Simulation summary

| crystal | space group | method | result | measured |
|---|---|---|---|---|
| K3WF7 | Cm | r²SCAN+U | volume 16.9 Å³ per atom | - |
| PdAsSe | P21/c | r2SCAN | reflectance (450 nm) 52 %; reflectance (550 nm) 48 %; reflectance (633 nm) 48 %; reflectance (650 nm) 47 % | - |
| Cu7Au3Al4 | C2/m | r2SCAN | wavelength (dip in reflectance) 540 nm; reflectance (dip in reflectance) 48 % | - |
| CaIrO3-type NaNiF3 | - | r²SCAN+U shifted to the HSE06 gap | refractive index at long wavelengths 1.48; electronic permittivity 2.20; refractive index at 589 nm 1.49; birefringence at long wavelengths 0.015; birefringence at 589 nm 0.016; Abbe number 75 | NaNiF3 (Pnma): refractive index = 1.462 (at 589 nm) |